When gas-phase formation of the bare Te⁺ ion via e⁻ + Te(SH) → Te⁺ + SH + 2e⁻ is calculated with PBE0-D3(BJ)//ωB97X-D3(BJ) (remark: not checked against measurements), the thermochemical threshold E_th(0 K) is 11.38 eV.
When the gas-phase reaction SiHMe(OEt)2 → Si(OEt)2 + CH4 is calculated with ωB97M-V//PBE0-D3(BJ), the enthalpy of reaction at 298 K is 123.4 kJ/mol, the G(products) − G(reactants) at 298 K and 1 bar is 81 kJ/mol, the G(products) − G(reactants) at 500 K and 1 bar is 52 kJ/mol and the G(products) − G(reactants) at 700 K and 1 bar is 24 kJ/mol.
We ran B3LYP-D4/C-PCM with no outer waters on aqueous [Cu(H2PO4)(H2O)5]⁺ (octahedral, doublet, ligand bound by 1 phosphoryl O, protonated at phosphoryl O ×2; ligand, in any protonation state: phosphate) and found that its bond length from Cu to the ligand's phosphoryl O is 1.967 Å, its shortest bond distance between copper and an aqua ligand is 2.030 Å and its greatest copper–oxygen bond length to an aqua ligand is 2.374 Å.
When Ca2HfO4 in the Ruddlesden-Popper structure ((001) film at 0% biaxial strain, space group Pbca, the ideal Ruddlesden-Popper cell's axes a ≤ b, single domain at 0 K and fixed strain) is calculated with r2SCAN+rVV10 with PBEsol's Born charges and ε∞ (remark: not checked against measurements), the lowest principal static dielectric constant is 13.5, the middle eigenvalue of ε_static is 19.1 and the static dielectric constant ε_s (largest principal component) is 20.5.
We ran r2SCAN on r2SCAN+rVV10 geometries on a surface Ge atom (bonded to 4 Ge; 3.3 Å below the surface's top heavy atom; one of 8 alike) of Ge(100)-(2×1), with one Cl on each dimer atom and found that its Ge Bader charge (ground state) is -0.01 e and its Bader charge of Ge with the core hole (hole charge included) is -0.36 e.
When a short-circuited Pt(001)/PbTiO3(001)/Pt(001) capacitor with a tetragonal P4mm film (17 cation planes thick, ending in PbO, fcc Pt strained to fit the film, single domain, with Ba in place of all the outermost cations at its top interface, polarized toward the top interface, at the interface that the polarization points away from) is calculated with r2SCAN+rVV10 (remark: not checked against measurements), the O(film)–Pt(electrode) contacts per unit interface area is 6.6 per nm², the d_min(O_film–Pt_electrode) is 2.02 Å, the average O(film)–Pt(electrode) bond length is 2.02 Å, the Pb(film)–Pt(electrode) contacts per unit interface area is 6.6 per nm², the d_min(Pb_film–Pt_electrode) is 2.72 Å and the average Pb(film)–Pt(electrode) bond length is 2.72 Å.
When the band of the Hf-O stretch of OH bonded to Hf (mixed with the bend of OH bonded to Hf; the 2nd highest in wavenumber of 3 such; one mode per cell) at the reacting site before the step Hf-O-H* + SiCl4 → Hf-O-SiCl3* + HCl (earlier: HfCl4 binds at O-H and loses Cl as HCl, then H2O replaces the grafted group's Cl with OH, releasing HCl (three times)) on α-cristobalite SiO2(101) with a single-silanol density of 4.9 nm⁻² (1.6 nm² cell) is calculated with PBEsol (remark: such values missed their lab check in r2SCAN+rVV10; less sure, as it couples to atoms that were held), the harm. freq. is 617 cm-1.
We ran r2SCAN + Landauer transport on the Σ7 (321)[-111] symmetric tilt grain boundary in bcc Nb (remark: this method missed its lab check) and found that its areal resistance is 0.631 fΩ m², its electron reflection coefficient R (mean) is 54.2 % and its Landauer conductance per unit area is 0.8601 ×10¹⁵ S/m².
We ran r2SCAN+rVV10 on wurtzite Al0.67Sc0.33N with Y on 8.33% of the cation sites (stress-free, one quasi-random Al28Sc16Y4N48 cell, lowest unconstrained path found for polarization reversal in 48 formula units) and found that its cell volume per cation at the saddle point is 24.05 Å^3, its transition-state c/a ratio is 1.444 and its computed E_gap (at the transition state) is 2.6 eV.
We ran rev-vdW-DF2 on the band of the O-H stretch of weakly hydrogen-bonded OH bonded to three In (the lower in wavenumber of 2 such; one mode per cell) at the reacting site after the step O-H* + HfCl4 → O-HfCl3* + HCl on hydroxylated bixbyite In2O3(111), with 3.4 bridging OH per nm² (1.8 nm² cell) (remark: not checked against measurements; noisy force constants; the product may have lower forms) and found that its absolute IR intensity A per cell (E-field perpendicular to the surface) is 160 km/mol.
When HF2⁻-induced splitting of GeH2(SiH3)-SiH3 (SiGe model cluster) at its Ge–Si bond under aqueous conditions (3 further explicit waters, etchant at 1 mol/L, direct path with no adduct) is calculated with DLPNO-CCSD(T)/CBS//B3LYP-D4 plus ωB97M-V/SMD solvation (remark: this method missed its lab check; ωB97M-V's barriers for Ge and SiGe are far above those from measured etch rates), the effective activation Gibbs energy at 25 °C (maximum rise above the lowest preceding minimum, reactants included) is 178.2 kJ/mol and the log10 of the reaction rate per bond in 1/s from the Eyring equation at 25 °C with 1 M etchant is -18.4.
When a C atom (bonded to 3 H and Pt; one of 3 alike) of gaseous trimethyl(methylcyclopentadienyl)platinum (Pt(MeCp)Me3) (isolated molecule) is calculated with r2SCAN+rVV10, the C–H bond length is 1.09 Å and the C–Pt bond length is 2.06 Å.
We ran r2SCAN on ZnO (wurtzite), Na content 4.17% and Y content 4.17% of cation sites (stress-free, one quasi-random Zn44Na2Y2O48 cell, single domain) (remark: not checked against measurements) and found that its e33 is 1.49 C m⁻², its e31 is -0.65 C m⁻², its e15 is -0.48 C m⁻² and its substrate-clamped piezoelectric coefficient (e31,f) is -1.52 C m⁻².
We ran HSE06 on Si_Se in monoclinic As2Se3 (on the 4e site with 2 As neighbours at a mean 2.43 Å) (remark: a charge may not be stable) and found that its zero-phonon line (ZPL) for hole capture at q = -1 is 1.23 eV, its E_rel (h⁺ capture at q = -1) is 0.78 eV, its average vibrational quantum for hole capture by a center of charge -1 is 8 meV, its S (Huang–Rhys, lower bound) for h⁺ capture at q = -1 is 97.3 and its classical activation barrier to radiationless hole capture at a centre of charge -1 is 0.06 eV.
We ran HISS on substitutional H on an O site (H_O) in amorphous InGaZnO4 quenched at 270 K/ps (remark: a learned potential made the glass; not checked against measurements) and found that its site-to-site standard deviation of the H incorporation energy into the vacancy from H2 gas, per H, q = 0 (empty) and q = +1 (filled), E_F at the CBM is 0.32 eV and its site-to-site standard deviation of the H incorporation energy into the vacancy from H2 gas, per H, q = +2 (empty) and q = +1 (filled), E_F at the CBM is 0.59 eV.
We ran LDA on r2SCAN+rVV10 geometries on the 180° domain wall on (11-20) in wurtzite SiC (the armchair inversion boundary, at -2% biaxial strain across the polar axis) (remark: not checked against measurements) and found that its domain wall formation energy per unit area is 626.3 mJ/m² and its areal energy barrier for rigid domain-wall motion by one step is 626.6 mJ/m².
When Vac_O in monoclinic ZrO2 (charge +1, spin 1/2, on the O site with 3 Zr at a mean 2.09 Å, about C1 symmetry, nucleus: O with 3 Zr at 2.06 to 2.12 Å, 3.63 Å from the atom with the most spin) is calculated with HSE06, the integrated p spin density inside the atomic PAW sphere is 0.012 electrons.
We ran HSE06+rVV10 on r2SCAN+rVV10 geometries on one V atom on substrate-free monolayer 1H-MoS2 with a Mo-centred vacancy including three of its first-shell S atoms (cut from the top face) (where it lands from above, in a periodic sheet of 77 atoms) and found that its energy of the highest occupied state referenced to the atom-side vacuum level is -6.13 eV and its E_LUMO vs. vacuum level on the side with the atom is -5.04 eV.
We ran PBEsol ΔSCF on HSE06 geometries on an O atom (bonded to 3 Al at 1.72 to 1.89 Å; 1.2 Å into the amorphous Al2O3 from the interface) in a stack of Al2O3 film on the In0.5Ga0.5As(110) substrate (remark: atoms' shifts narrowly missed their lab check; one small model of the interface; the alloy is an ordered stand-in) and found that its ΔBE(O 1s) vs. the amorphous Al2O3 interior mean is -0.56 eV, its initial-state contribution to the O 1s core-level shift relative to the mean line inside the amorphous Al2O3 is -0.24 eV and its electronic relaxation contribution to the O 1s BE shift from the average over interior oxygen atoms of the amorphous Al2O3 is -0.32 eV.
When the CHCCCHCC* fragmentation step giving CCCHCC* + CH* on an Ru(10-11) slab is calculated with rev-vdW-DF2 (remark: not checked against measurements), the ΔE of reaction with adsorbates at infinite separation is -0.54 eV.
When the reaction Mo(NMe2)4 → Mo(NMe2)3* + NMe2* (Mo(NMe2)4 = tetrakis(dimethylamido)molybdenum) at a full inhibitor layer of (dimethylamino)trimethylsilane (bound by SiMe3(NMe2) → SiC5H14N* + ½ H2; 2.0 per nm²), less one molecule per cell, on clean Mo(110) (1.54 nm² cell, gas at 10 Pa) is calculated with transition-state theory on r2SCAN+rVV10 (remark: not checked against measurements; with estimated vibrations), the activation energy for reaction out of the adsorbed state from the Arrhenius equation at 250 °C is 0.17 eV, the log10 A (s⁻¹), reaction from the adsorbed state, 250 °C is 13.1, the log10 of the rate constant from the adsorbed state in s⁻¹ at 250 °C is 11.4, the decadic logarithm of the reverse reaction rate constant, k in s⁻¹, at 250 °C is 6.0 and the log10 of the reaction probability at 250 °C is 0.0.
When Sn in place of one Pt atom 4.0 Å below the Si-terminated PtSi(011) surface (axes b < a < c) is calculated with rev-vdW-DF2 (remark: metastable, as a structure with a displaced host atom lies lower), the Sn height above the topmost atoms of the clean surface is -3.64 Å, the off-centre displacement of the tin atom is 0.34 Å, the shortest Sn–Si distance is 2.63 Å, the shortest Sn–Pt distance is 2.78 Å, the net charge on tin (Bader partitioning) is 0.56 e and the maximum host-atom displacement is 0.39 Å.
We ran RPBE//rev-vdW-DF2 on CH3CH2CH_ads → CH3CH2C_ads + H_ads on silicon-terminated TiSi2(111) with the C54 structure and found that its activation energy from the adsorbed reactant is 0.65 eV.
We ran rev-vdW-DF2 on CH3NCH adsorbed on Ti5Si3(0001) exposing both Si and Ti atoms (remark: the program warned about an electronic state) and found that its closest C(ads)–Si(surf) contact is 1.94 Å, its closest C(ads)–Ti(surf) contact is 2.23 Å, its closest N(ads)–Ti(surf) contact is 2.11 Å, its maximum C–H bond distance in the adsorbate is 1.12 Å and its maximum C–N bond distance in the adsorbate is 1.48 Å.